amorphous InGaZnO_x (In/Ga/Zn molar ratio 2/1/2), Zn atom (bonded to 4 O; 3.28 Å from the defect) at an O vacancy with one H 3.5 Å away (charge -1; as H on metal; the missing O was bonded to 1 In, 1 Ga and 1 Zn; the metals nearest to the vacant site are Zn at 1.7 Å, In at 1.9 Å, In at 2.4 Å, Zn at 3.3 Å and In at 3.4 Å)
functional: HSE06 on r²SCAN geometries
remark: such values missed their lab check; a learned potential made the glass; it may ionize in a larger cell; metals trap two of the electrons, and in HSE06 such forms are almost never as stable as charge +1
C_Q (e²qQ/h) of ⁶⁷Zn: -31.2 MHz

layered hexagonal Al0.75Sc0.25N alloyed with Mg and Hf (2.08% and 2.08% of the cation sublattice, respectively), flat layers imposed, no applied stress, one SQS realization with cell contents Al34Sc12HfMgN48
functional: LDA
remark: not checked against measurements
energy difference from the wurtzite phase, E − E_wurtzite: 57.0 meV per formula unit